DFT results

| Formula | Space group | Case | Theory | Remark | Result |
|---|---|---|---|---|---|
| orthorhombic hafnium tin oxide (HfSnO4) | Cmmm | Sb_Sn, under +3% of biaxial strain in the (001) plane ({001} on the underlying tetragonal axes), 1 in 4 | DFT-PBEsol | doubtful | net spin moment of the cell 0.102 μB; largest spin moment on one atom 0.026 μB |
| monoclinic ordered Ge0.75Si0.25O2 | C2 | Bi_Ge (site 2 of 2), 16.7% Bi | RPBE | - | net spin moment of the cell 1 μB; largest spin moment on one atom 0.255 μB |
| kesterite Cu2ZnGeSe4 | - | Mn_Cu (site 1 of 2), 10% Mn | DFT (LDA) | doubtful: the moment doesn't fit the electron count, so bands are partly filled on this k-mesh | net spin moment of the cell 4.104 μB; largest spin moment on one atom 3.475 μB |
| orthorhombic SbSBr | Pnma | V_Br×, 24-atom cell | PBE+D3(BJ) | doubtful | net spin moment of the cell 0.332 μB; largest spin moment on one atom 0.041 μB |
| ordered AlSe0.5S0.5 | - | I_Se in a sheet, 1 in 9 | DFT-PBEsol | doubtful: the moment doesn't fit the electron count, so bands are partly filled on this k-mesh | net spin moment of the cell 0.778 μB; largest spin moment on one atom 0.014 μB |
| Sr2TiMnO6 | Fm-3m | N substituting for O, 1 in 24 | DFT (LDA) | not the ground state; doubtful: the moment doesn't fit the electron count, so bands are partly filled on this k-mesh | net spin moment of the cell 10.23 μB; largest spin moment on one atom 2.415 μB |
| K2SnGeSb2 | P3m1 | Bi substituting for Sn (site 1 of 2), 1 in 8 | optB86b-vdW | doubtful: the moment doesn't fit the electron count, so bands are partly filled on this k-mesh | net spin moment of the cell 0.712 μB; largest spin moment on one atom 0.066 μB |
| trigonal ordered In0.25Ga0.75Se0.75S0.25 | P3m1 | P_Se (site 1 of 3), 1 in 12 | hybrid DFT (HSE06) | doubtful | net spin moment of the cell 0.500 μB; largest spin moment on one atom 0.118 μB |
| O3-NaCrO2 | R-3m | S substituting for O, 1 in 14 | PBE+U | not the ground state | net spin moment of the cell 21 μB; largest spin moment on one atom 3.029 μB |
| wurtzite MgTe | P63mc | As substituting for Te, 1 in 18 | hybrid DFT (HSE06) | doubtful | net spin moment of the cell 1 μB |
| orthorhombic ordered Sn0.75Ge0.25O2 | Immm | V_Sn× (site 1 of 2), 24-atom cell | DFT-PBEsol | - | net spin moment of the cell 4 μB; largest spin moment on one atom 0.534 μB |
| chalcopyrite MgSiN2 | - | Sb_Mg, 1 in 10 | BLYP+D3 | - | net spin moment of the cell 0.925 μB; largest spin moment on one atom 0.403 μB |
| rhombohedral K2CaC2O6 | R-3m | Al_C, 25% Al | DFT (r2SCAN) | doubtful: the moment doesn't fit the electron count, so bands are partly filled on this k-mesh | net spin moment of the cell 0.875 μB; largest spin moment on one atom 0.272 μB |
| Cs2PdCl4 | P4/mmm | neutral Cl vacancy, 28-atom cell | DFT-PBEsol | - | net spin moment of the cell 0.998 μB; largest spin moment on one atom 0.595 μB |
| trigonal cadmium zinc oxide (CdZn5O6) | P3m1 | V_Cd×, 48-atom cell | vdW-DF-C09 | doubtful: the moment doesn't fit the electron count, so bands are partly filled on this k-mesh | net spin moment of the cell 1.635 μB; largest spin moment on one atom 0.478 μB |
| orthorhombic titanium tin oxide (TiSn3O8) | Cmmm | V_Sn× (site 2 of 2), 24-atom cell | DFT-PBE | doubtful | net spin moment of the cell 3.978 μB; largest spin moment on one atom 0.668 μB |
| wurtzite BeO | P63mc | Li substituting for Be, under +2.4% of biaxial strain in the (0001) plane, 6.25% Li | DFT-PBEsol | doubtful: the moment doesn't fit the electron count, so bands are partly filled on this k-mesh | net spin moment of the cell 0.841 μB; largest spin moment on one atom 0.123 μB |
| rhombohedral gallium aluminum nitride (GaAl5N6) | R3 | C_N (site 4 of 4), 16.7% C | PBEsol+D3(BJ) | - | net spin moment of the cell 0.987 μB; largest spin moment on one atom 0.188 μB |
| MgCr2O4 | I41/amd | neutral Cr-on-Mg antisite, 28-atom cell | DFT-PBEsol | - | net spin moment of the cell 4 μB; largest spin moment on one atom 2.676 μB |
| Pt | Fm-3m | Ni substituting for Pt, 12.5% Ni | LAK | doubtful | net spin moment of the cell 4.117 μB |
| B1 YN | - | Zr_Y, 25% Zr | DFT-PBEsol | doubtful | net spin moment of the cell 0.177 μB; largest spin moment on one atom 0.066 μB |
| orthorhombic titanium vanadium oxide (TiV3O8) | Cmmm | N_O (site 3 of 3), 1 in 16 | HSEsol | - | net spin moment of the cell 5 μB; largest spin moment on one atom 1.104 μB |
| FePtNi6 | Fm-3m | Au substituting for Pt, 1 in 4 | WC | doubtful | net spin moment of the cell 26.84 μB |
| O3-LiCoO2 | - | Ge_Co, 1 in 7 | DFT-PBEsol | - | net spin moment of the cell 1.008 μB; largest spin moment on one atom 0.147 μB |